HSE06 hybrid DFT run on Rb2CaCdF6 (Fm-3m) finished: theoretical maximum bandgap in the neighbourhood of the Fermi energy = 7.225 eV, theoretical energy separation between the highest filled and lowest empty states = 7.225 eV
DFT (PBEsol) run on Sr₂PdZn₅ (P2₁/m), Ni substitutional on Zn (3-fold site), 1 of 20 replaced finished: DOS within ~0.4 eV of EF = 0.494 states/eV per atom
PET-OMat-S (machine-learned potential) run on CsCl-type MnPd, Nb substitutional on Pd, 1 of 16 replaced finished: substitutional energy = 0.8 eV
optB88-vdW run on Ta₃Mo (P4/nmm), neutral Mo monovacancy, 32-atom cell, Ta-rich growth conditions (remark: doubtful: it includes the strain energy of another functional's geometry) finished: E_f = 2.4 eV
mBEEF run on MnIr₂Co (100) (I4̄m2), film thickness 7.3 Å finished: net magnetic moment μ = 1.4 μB per atom
r2SCAN meta-GGA run on HfZr3Co4Ni4Zn4 (P-43m) finished: enthalpy of formation = -0.3 eV atom⁻¹
r2SCAN+rVV10 run on cobalt monoboride (CoB) (I4₁/amd), (110) surface, film thickness 6.2 Å finished: surface formation energy = 2.6 J/m^2
r2SCAN+rVV10 run on MoBr2Cl2 (C2/m) finished: average Br nearest-neighbor distance = 2.571 Å, average Cl nearest-neighbor distance = 2.301 Å
HSE06 hybrid DFT run on TlCuZrSe₃ (110) (Cmcm), film thickness 3.7 Å finished: surface formation energy = 0.7 J/m^2
DD-RSH-CAM run on LuH2O2Cl (Pnma), P substituting for O (site 1 of 2), 1 in 16 finished: theoretical energy separation between the highest filled and lowest empty states = 2.992 eV, net spin magnetization integrated over the cell = 1 μ_B
MS0 run on Rb₂YScS₄, (112̄0)-oriented film, slab thickness of about 8 Å finished: ionization potential = 4.6 eV
DFT-LDA run on TaIr₂Ga (100) (I4/mmm), film thickness 8.0 Å (remark: doubtful: it includes the strain energy of another functional's geometry) finished: surface formation energy = 2.9 J/m^2
r2SCAN meta-GGA run on VCoSi (001) (Pnma), film thickness 10.1 Å finished: workfunction = 4.3 eV
DFT (PBEsol) run on TiCo₃Al₂ (Cmmm) finished: DOS within ~0.4 eV of EF = 0.587 states/eV per atom, spin polarisation near the Fermi level = 19.15 %, largest atomic spin magnetic moment = 0.347 μ_B
r2SCAN meta-GGA run on AgInZrTe₃ (P2₁/m) finished: average volume per atom = 30 Å³ per atom
r2SCAN meta-GGA run on InGa₄Al₂P₇ (R3m), neutral In antisite on the P site (site 3 of 7), supercell of 42 atoms finished: theoretical maximum bandgap in the neighbourhood of the Fermi energy = 0.794 eV, theoretical energy separation between the highest filled and lowest empty states = 0.000 eV
DFT (PBEsol) run on BaSrPtSi, (112̄0)-oriented film, around 11 Å in thickness, indices relative to the ordered structure's axes, outermost Ba exchanged for La finished: workfunction = 3.0 eV
r2SCAN meta-GGA run on Ba₂SnTe₃ (C2/c) finished: average volume per atom = 41 Å³ per atom
MS-B86bl run on Au₂Al (I4₁/amd) finished: DOS within ~0.4 eV of EF = 0.301 states/eV per atom
HSE06 hybrid DFT run on MgCd₂Zn₅O₈ (Pm), neutral O monovacancy (site 2 of 8), supercell of 32 atoms finished: theoretical maximum bandgap in the neighbourhood of the Fermi energy = 0.808 eV, theoretical energy separation between the highest filled and lowest empty states = 0.808 eV
HSE06 hybrid DFT run on WRh3 (P63/mmc), Fe substituting for Rh, 1 in 18 finished: spin polarisation near the Fermi level = -3.77 %, net spin magnetization integrated over the cell = 5.317 μ_B, largest atomic spin magnetic moment = 3.006 μ_B
BEEF-vdW run on Pd5Ni (P4/mmm), (110) surface, 5.8 Å film (remark: doubtful: it includes the strain energy of another functional's geometry) finished: surface formation energy = 1.5 J/m^2
DFT (PBEsol) run on In3Ga5P8 (Pmm2) finished: a-axis length = 3.951 Å, length of lattice vector b = 7.908 Å, c-axis lattice parameter = 11.24 Å
r2SCAN meta-GGA run on strontium monofluorophosphate (SrPO₃F) (P2₁/c), S substitutional on F, 1 of 4 replaced finished: substitutional energy = 5.6 eV
SCAN+rVV10 run on Ba2BiNbO6 (R3), neutral O vacancy (3-fold site), 30-atom cell, from the pure elements (remark: doubtful: it includes the strain energy of another functional's geometry) finished: E_f = 3.8 eV
r2SCAN+SOC run on La₂Ir₃CuAl₄ (C222), neutral Cu antisite on the Al site (site 1 of 3), supercell of 30 atoms finished: DOS within ~0.4 eV of EF = 0.591 states/eV per atom
DFT (PBEsol) run on FeCo₅ (101) (P4/mmm), film thickness 14.3 Å finished: workfunction = 4.6 eV
rVV10 run on In4Ga4S3Se5 (P3m1), neutral Se vacancy (site 1 of 5), 48-atom cell, from the pure elements finished: E_f = 1.6 eV
r2SCAN meta-GGA run on Cu5S4 (I-42m), neutral Cu vacancy (site 1 of 3), 36-atom cell finished: DOS within ~0.4 eV of EF = 0.668 states/eV per atom
PBEsol+DMFT run on VPtS₄ (C2/m), neutral S antisite on the Pt site, supercell of 36 atoms finished: maximum long-time d-shell magnetic moment in the paramagnetic phase = 0.939 μ_B, instantaneous d-shell moment (maximum over sites) = 1.973 μ_B
r2SCAN meta-GGA run on SrPt₃Ga₂ (P6/mmm), neutral Ga monovacancy, supercell of 36 atoms finished: DOS within ~0.4 eV of EF = 0.315 states/eV per atom
DFT-LDA run on Sc4RhPd3 (P4/mmm), (110) surface, 4.5 Å film finished: workfunction = 3.3 eV